acac ligand loss from adsorbed Rh(acac)(CO)<sub>2</sub> to give Rh(CO)<sub>2</sub>* and acac* on Rh(111), acac: acetylacetonate / optB88-vdW//rev-vdW-DF2 (remark: the same calculation in rev-vdW-DF2 missed its lab check; the barrier may be too low, as DFT didn't follow the whole path; DFT didn't follow the whole path) / activation energy from the adsorbed reactant: 0.98 eV / E<sub>a</sub>,app (from the gas-phase reactant): -2.29 eV
4H-SiC (No. 186), Nb-on-C substitution, 4H crystal, defect of charge +2 and spin 2S = 1, Nb sitting off the k-type C lattice site / HSE06 (partly with r2SCAN force constants) + T-matrix (remark: not checked against measurements; the defect's scattering is probably a little low; a weak resonance can come from the cell's size; leaves out scattering by the defect's spin or reorientation; from a small supercell, whose images affect the defect strongly) / phonon frequency at the scattering resonance: 4.6 THz
gas-phase dissociative ionization e⁻ + SiMe3I → SiMe2I + CH3⁺ + 2 e⁻ / PBE0-D3(BJ)//ωB97X-D3(BJ) (remark: not checked against measurements) / thermodynamic energy threshold E<sub>thr</sub> at 0 K: 13.72 eV
sulfur segregated at the Mo(110)∥TiN(001) coincidence interface, 1 solute per 0.84 nm², 12:10 surface unit cell match, twist angle 26.2°, TiN strain -1.9% and -4.1% / DFT (r2SCAN) (remark: this method missed its lab check; an idealized interface, with no sites tried inside the TiN; the fracture surfaces are metastable) / free-surface minus interface segregation energy per solute atom (Rice-Wang, negative = embrittling), with the solute on the Mo fracture surface: -1.70 eV / change in work of separation per area for cleavage that leaves the solute on molybdenum: -0.32 J/m^2
amorphous Si3N4 with 4.3 NH2 and 4.3 NH per nm², reaction N-H* + HfCp2Me2 → N-Hf(C5H5)2Me* + CH4 (HfCp2Me2 = bis(cyclopentadienyl)dimethylhafnium) at a full inhibitor layer of acetic acid (bound by AcOH + NH2* → C2H3O2* + NH3; 4.3 per nm²), 1.16 nm² cell, gas at 10 Pa / transition-state theory on r2SCAN+rVV10 (remark: not checked against measurements; from a constrained structure, not a true saddle; its edge-sharing tetrahedra may be unusually reactive; one patch of a glass that a learned potential made; the slab has a lower form; with estimated vibrations) / log10 of the net rate per site in s⁻¹ at 150 °C, ignoring competing reactions: -15.3 / log10 of the net rate per site in s⁻¹ at 250 °C, ignoring competing reactions: -13.0 / log10 of the net rate per site in s⁻¹ at 350 °C, ignoring competing reactions: -11.4
rupture of the Si–N linkage upon HF<sub>2</sub>⁻ attack on Si(NHSiH<sub>3</sub>)<sub>2</sub>(OH)–NHSiH<sub>3</sub> (a molecular model of silicon nitride) in aqueous media, with 3 extra explicit water molecules and 1 M etchant, via an associative route / ωB97M-V/SMD//B3LYP-D4 (remark: this method missed its lab check) / ΔE<sub>elec</sub> of the product complex vs. separated reactants: -116.5 kJ/mol
gas-phase ion-pair formation e⁻ + MgCpBr → MgBr⁺ + Cp⁻ + e⁻ / PBE0-D3(BJ)//ωB97X-D3(BJ) (remark: not checked against measurements) / thermodynamic energy threshold E<sub>thr</sub> at 0 K: 9.44 eV
dissociative ionization of gaseous Rh(CO)(PF<sub>3</sub>) to Rh(PF<sub>3</sub>)⁺ + CO + 2e⁻ by electron impact / B2GP-PLYP-D3(BJ)//ωB97X-D3(BJ) (remark: not checked against measurements) / thermodynamic energy threshold E<sub>thr</sub> at 0 K: 9.53 eV
a stack of monoclinic HfO2(010) between W(110) electrodes, interface 1 / DFT-PBEsol (remark: one small model of the interface; the same calculation in HSE06 failed its lab check on electron barriers) / hole barrier height from the Fermi level to the oxide VBM: 3.19 eV
a free-standing (111) film of 5 cation layers cut from cubic (fluorite, Fm-3m) CeO2, with 7 H2O taken up on each face per 51 Å² cell / LDA on r2SCAN+rVV10 geometries (remark: not checked against measurements) / energy relative to the bulk cubic (fluorite, Fm-3m) phase and free H2O at 0 K: -435.9 meV per cation
BeO (P63mc), slip by 1/3[-12-10] on (10-10), between atomic planes 1.55 Å apart, under 2% compressive biaxial strain in the plane / PBEsol on r2SCAN geometries (remark: not checked against measurements) / unstable stacking fault energy γ<sub>usf</sub> with in-plane relaxation also allowed: 2416 mJ/m²
uncovered (110) surface of TiO<sub>2</sub> in the rutile structure, reaction Ti* + NbCl5(g) → [1 Nb in Ti's place, with 1 Cl adsorbed]* + TiCl4(g) at a top Ti atom (originally bonded to 5 O), lateral cell area of 1.15 nm² / HSE06-D3(BJ)//r2SCAN+rVV10 (remark: not checked against measurements; sensitive to the slab's thickness) / ΔE<sub>rxn</sub> of the conversion: -0.88 eV
reaction Mo(OH)<sub>2</sub>(g) → Mo(OH)(g) + OH(g) / CCSD(T)//ωB97X-D3(BJ) (remark: not checked against measurements) / bond dissociation energy D_0: 4.33 eV
dissociative ionization of gaseous Ni(CO)<sub>3</sub>(OH<sub>2</sub>) to Ni(CO)<sub>3</sub>⁺ + H<sub>2</sub>O + 2e⁻ by electron impact / PBE0-D3(BJ)//ωB97X-D3(BJ) (remark: not checked against measurements; the double hybrid and the other functionals disagree) / thermodynamic energy threshold E<sub>thr</sub> at 0 K: 8.04 eV
low quartz (SiO<sub>2</sub>), defect pair of a F-on-O substitution and an Al-on-Si substitution, charge +1, spin 1/2, about C1 symmetry, nucleus: O with 2 Si at 1.60 to 1.63 Å, 2.53 Å from the atom with the most spin / PBEsol on HSE06 geometries (remark: HSE06, which gave the structure, may spread the hole too far) / ¹⁷O A<sub>iso</sub>: -5.35 MHz / electron–nuclear dipolar coupling constant T for ¹⁷O (A∥ = A<sub>iso</sub> + 2T): -14.3 MHz / ¹⁷O NQCC: -4.36 MHz / spin density integrated over the atom's Voronoi cell: 0.088 electrons
amorphous In-Ga-Zn oxide (In:Ga:Zn = 3:1:1), O atom (bonded to 3 In; 3.33 Å from the defect) at interstitial H (charge -1; as H on metal; nearest metals Zn at 1.7 Å, In at 1.9 Å, In at 3.0 Å, In at 3.3 Å and Ga at 3.4 Å) / DFT (r2SCAN) (remark: such values missed their lab check; a learned potential made the glass; usually not the lowest form at this charge) / electric quadrupole coupling constant C_Q of the O-17 nucleus: 5.70 MHz / EFG asymmetry parameter η: 0.32
conversion of HBr + Hf(OH)<sub>3</sub>(OHf(OH)<sub>3</sub>) to HfBr(OH)<sub>3</sub> + Hf(OH)<sub>4</sub> in water, solutes in molecular (undissociated) form, 1 M in pure water, implicit solvation only / PBE0-D3(BJ)/SMD//B3LYP-D4 (remark: checked against only a few measurements) / reaction free energy at 25 °C: -38.7 kJ/mol
Ti (No. 194), I<sub>1</sub> stacking fault on (0001), 3% tensile strain normal to the plane, including the work done against the constant normal stress / DFT (r2SCAN) (remark: rough) / normal displacement across the fault (positive for expansion): 0.05 Å
the gas-phase dissociative ionization e⁻ + MgH(iPr) → Mg(iPr)⁺ + H + 2 e⁻ / PBE0-D3(BJ)//ωB97X-D3(BJ) (remark: not checked against measurements) / thermodynamic energy threshold E<sub>thr</sub> at 0 K: 9.04 eV
amorphous oxide with a metal composition of In:Ga:Zn = 2:2:1, Zn atom (bonded to 4 O; to 3 O without the defect; 2.43 Å from the defect) at interstitial H (charge +1; as a hydroxyl; nearest metals Zn at 2.4 Å, Zn at 2.4 Å, In at 2.7 Å, In at 3.4 Å and Ga at 3.5 Å) / LAK on r2SCAN geometries (remark: such values missed their lab check; a learned potential made the glass) / zinc-67 quadrupolar coupling C_Q: -29.0 MHz
gaseous AlH(SH)⁻, singlet, anion of: hydrido(sulfanyl)aluminium / ωB97X-D3(BJ) / harmonic frequency 1 of 6 (lowest to highest): 368 cm-1 / harmonic frequency 2 of 6 (lowest to highest): 469 cm-1 / harmonic frequency 3 of 6 (lowest to highest): 495 cm-1 / harmonic frequency 4 of 6 (lowest to highest): 744 cm-1 / harmonic frequency 5 of 6 (lowest to highest): 1501 cm-1 / harmonic frequency 6 of 6 (lowest to highest): 2744 cm-1
dissociation of adsorbed CH<sub>3</sub>N(CH<sub>3</sub>)CH<sub>2</sub>C(CH<sub>3</sub>)O into adsorbed CH<sub>3</sub>CCH<sub>2</sub>N(CH<sub>3</sub>)CH<sub>3</sub> and O on the Al/Ni-terminated NiAl(110) surface / r2SCAN+rVV10//rev-vdW-DF2 (remark: not checked against measurements) / energy of reaction with all species adsorbed separately: -0.22 eV
substrate-free HfO<sub>2</sub> film with a thickness of 6 cation layers, cut parallel to the (001) plane of the polar Pca21 crystal, bulk P ∥ c, 1×2 cell, 2 × [OH⁻(ads) on the +P face, H⁺(ads) on the −P face] per 52 Å² cell / LDA on r2SCAN+rVV10 geometries (remark: not checked against measurements; sensitive to the arrangement of H) / vacuum level of the positively polarized surface relative to the negatively polarized surface: 1.05 eV
gas-phase reaction ZrCl(OH)3 → ZrCl(OH)2 + OH / a collision-limit estimate on ωB97M-V//PBE0-D3(BJ) (remark: not checked against measurements) / log10 of the upper limit to the high-pressure-limit rate constant (s⁻¹) at 200 °C: -40.3 / log10 of the upper limit to the high-pressure-limit rate constant (s⁻¹) at 300 °C: -30.3 / log10 of the upper limit to the high-pressure-limit rate constant (s⁻¹) at 400 °C: -23.3